DFT results

With HSE06, we obtain for N on O's site in wurtzite ZnO (P63mc) (in its lowest form at each charge) (remark: not checked against measurements) a (−/0) CTL above the VBM of 1.42 eV, a pressure dependence of the (0/-1) level above EV, d(ET − EV)/dP of -2 meV/GPa and a rate of change with pressure of EC − ET for the (0/-1) level of 18 meV/GPa. Experimentally, ZnO (P63mc) has a defect level above the valence band of 1.45 eV (single crystal, for N, deep acceptor, N on O site, charge transition level, excitation photoluminescence).